Computed values

alpha-tin monoxide (P4/nmm), indium–nitrogen defect pair (In_Sn–N_O), q = 0, point group Cs; RPBE at r2SCAN's lattice; average N–Sn bond length over 3 bonds to the defect N: 2.169 Å